First-principles data

1. indium suboxide in #224: PBEsol density 6.484 g/cm³, mean distance to the nearest neighbour 2.170 Å, lattice constant a 5.011 Å, mean distance from the In site to its 2 nearest neighbours 2.170 Å [observed: In2O (phase not stated): density 6.99 g/cm³]
2. InGaO3 in #148, ε_biax = -1.2% in the (0001) plane: PBE hole mass (harmonic mean over directions) 1.530 m_e
3. ordered AlSb0.25As0.75 in #215: BLYP electron effective mass 0.09 m_e
4. MnCoNi6 in P4/mmm, -1% uniaxial strain along [001]: PBEsol density of states within about 0.2 eV of the Fermi level 1.188 states/eV per atom, spin polarisation near the Fermi level -60.50 %, largest spin moment on one atom 3.225 μB, energy relative to the unstrained cell 0.548 meV/atom, uniaxial stress, positive in tension -1.755 GPa